DFT results

MgMn3Te6 (P-31c), (2-1-12) face | r2SCAN meta-GGA | surface energy σ: 0.3 J m⁻²
Sr2Mg3ZnP4 (P3m1), (11-20) face | r2SCAN meta-GGA | surface energy σ: 0.9 J m⁻²
wurtzite mercury(II) selenide, (10-10) face | r2SCAN+rVV10 | surface energy σ: 0.3 J m⁻²
Ca2MnAl3 (R-3m), (11-23) face | r2SCAN meta-GGA | surface energy σ: 1.0 J m⁻²
FeRu2RhAl5 (Cmcm), (010) surface | r2SCAN meta-GGA | surface energy σ: 1.5 J m⁻²
Zr3Rh2In3 (P-62m), (20-21) face | r2SCAN meta-GGA | surface energy σ: 1.5 J m⁻²
MnFe6Ga (P-6m2), (0001) face | r2SCAN meta-GGA | surface energy σ: 2.0 J m⁻²
CaBe5P4 (P21/c), (1 2 -2) face | r2SCAN meta-GGA | surface energy σ: 0.5 J m⁻²
Mn3N (P6322), (11-21) face | r2SCAN meta-GGA | surface energy σ: 1.6 J m⁻²
TaN (P-62m), (21-30) surface | r2SCAN meta-GGA | surface energy σ: 3.1 J m⁻²
CoH (cobalt monohydride) (Fm-3m), (1 1 1) face | r2SCAN meta-GGA (remark: may be polar) | surface energy σ: 1.7 J m⁻²
Mn6Si2B (P-62m), (10-10) face | r2SCAN meta-GGA | surface energy σ: 2.1 J m⁻²
TiNbFe4Sn2 (P4/mmm), (1 1 1) face | r2SCAN meta-GGA | surface energy σ: 1.9 J m⁻²
TiNb5C4 (C2/m), (1 0 0) face | r2SCAN meta-GGA | surface energy σ: 2.2 J m⁻²
CdZr2O2 (I4/mmm), (1 0 1) face | r2SCAN meta-GGA | surface energy σ: 1.4 J m⁻²
V3Co2NiSi3 (Amm2), (131) surface | r2SCAN meta-GGA | surface energy σ: 2.4 J m⁻²
Ag3CuTeS (P21), (1 0 -2) face | r2SCAN+rVV10 (remark: perhaps lowered by a distortion) | surface energy σ: 0.4 J m⁻²
Mn3Co2Si (Fd-3m), (1 0 0) face | r2SCAN meta-GGA | surface energy σ: 2.2 J m⁻²
SnS6 (P-1), (001) surface, another cut | r2SCAN+rVV10 | surface energy σ: 0.1 J m⁻²
ZrSnS3 (Pnma), (1 0 1) face | r2SCAN meta-GGA | surface energy σ: 0.1 J m⁻²
HfSb (P213), (100) surface | GGA-PBEsol | surface energy σ: 1.3 J m⁻²
Ca2La6YNi3N9 (C2/m), (1 0 0) face | r2SCAN meta-GGA | surface energy σ: 0.7 J m⁻²
InSn3Sb (R3m), (11-26) face | r2SCAN+rVV10 | surface energy σ: 0.7 J m⁻²
Nb2V4O9 (Cc), (1 3 -6) face | r2SCAN meta-GGA | surface energy σ: 1.4 J m⁻²